Formula & Space group & System & Theory & Remark & VBM depth below vacuum [eV] & measured \\
\hline
In2GaAl2P5 & R3m & (11-20) surface, 6.0 Å film & revPBE+D3(BJ) & - & 5.56 & - \\
KLaC$_2$O$_6$(010) surface & Cm, No. 8 & 10.4 Å thick layer & GGA-PBEsol & - & 6.22 & - \\
TaVO$_5$(010) surface & P2$_1$/m, No. 11 & 9.3 Å thick layer & r²SCAN & - & 6.65 & - \\
GeCrTe$_3$ & R-3, No. 148 & 2D sheet, layer number N = 1 & r2SCAN+rVV10 & - & 5.04 & - \\
beta-lead(II) fluoride(111) surface & - & 3.5 Å thick layer & GGA-PBE & - & 6.82 & - \\
GaIn$_3$As$_4$(11-20) surface & R3m, No. 160 & 6.5 Å thick layer & HSE06+D3(BJ)-ATM & - & 5.31 & - \\
RbF & Fm-3m & (001) surface, 5.5 Å film & LAK & - & 6.03 & - \\
ScAlO3 & C2/m & (001) surface, 11.5 Å film & GGA-PBE & - & 6.45 & - \\
Pb4CdTe5 & I4/m & (110) surface, 21.2 Å film & r²SCAN & - & 4.67 & - \\
In3Ga3Se2Te4 & Cm & sheet, 2 layers & PBE+D3(BJ) & doubtful & 5.05 & - \\
2H-molybdenum ditelluride & - & 2D sheet, 2 ML & PBE0@PBE & - & 5.31 & MoTe2 (P63/mmc): ionisation energy 4.9 eV ((0001) face, photoemission) \\
strontianite (strontium carbonate) & - & (010)-oriented surface, 10.3 Å thick layer & r²SCAN & - & 6.32 & - \\
PbFBr & P4/nmm & (100) surface, 6.2 Å film & HSE06@PBE & - & 6.51 & - \\
KLaTiO$_4$(100) surface & P4/nmm, No. 129 & 7.6 Å thick layer & GGA-PBEsol & - & 4.62 & - \\
β-silicon nitride(0001) surface & P6$_3$/m, No. 176 & 4.4 Å thick layer & GGA-PBEsol & - & 5.91 & - \\
potassium sulphide (K$_2$S) & Fm-3m, No. 225 & (111)-oriented surface, 4.2 Å thick layer & TPSS & - & 3.07 & - \\